First-principles data

DD-r²SCAN predicts that technetium replacing gallium in zinc blende gallium(III) arsenide (total magnetic moment 1 μB for q = +1 and 0 μB for q = 0) (remark: such barriers missed their lab check, and real ones can be far lower) has a ΔEb for hole capture, q = 0 (classical, from potential energy curves along the configuration coordinate) of 0.06 eV and a hole capture barrier from Marcus theory (initial charge state 0) of 0.05 eV.
HSE06 hybrid DFT gives Ir on Ga's site in beta-Ga2O3 (C2/m) (on the Ga site with 6 O neighbours at a mean 2.00 Å, net spin 2 μB at charge +2 and 1 μB at charge +1) (remark: the host also self-traps holes; such barriers missed their lab check, and real ones can be far lower) a ΔEb for hole capture, q = +1 (classical, from potential energy curves along the configuration coordinate) of 0.03 eV and a hole capture barrier from Marcus theory (initial charge state +1) of 0.03 eV.
r2SCAN meta-GGA predicts that interstitial carbon paired with phosphorus replacing carbon in 4H-silicon carbide (at the h site of C, total magnetic moment 0 μ_B for q = +1 and 1 μ_B for q = 0) (remark: may be a broken-symmetry spin state; it has rearranged away from the named sites; the carrier moves to other atoms on the way, and a lower barrier may exist; such barriers missed their lab check, and real ones can be far lower) has a ΔEb for hole capture, q = 0 (classical, from potential energy curves along the configuration coordinate) of 0.44 eV.
HSE06 hybrid DFT predicts that rhenium replacing indium in bixbyite indium(III) oxide (Ia-3) (In site type: 6 × O at mean 2.18 Å, spin polarization 2 μB at q = +2 and 3 μB at q = +1, metastable minimum used for q = +2) (remark: such barriers missed their lab check, and real ones can be far lower) has a classical thermal barrier for electron capture from the 1D configuration-coordinate model, starting charge state +2 of 0.01 eV and a Marcus barrier for conduction-band electron capture by the +2 charge state of 0.00 eV.